Calculated properties

Sn2Pb2Ca3SrO12 [P1, triclinic] was studied in r2SCAN meta-GGA, where its mean distance from Ca to its 8 nearest neighbours equals 2.566 Å.
the calcium bismuth fluoride CaBiF5 [C2/c, monoclinic] was studied in r2SCAN meta-GGA, where its mean distance from Ca to its 8 nearest neighbours equals 2.484 Å.
Within DFT (PBEsol), ordered Sr1.5Ca0.5Bi3 [C2, monoclinic] is found to have a mean distance from Ca to its 8 nearest neighbours of 3.430 Å and a mean distance from Sr to its 8 nearest neighbours of 3.494 Å.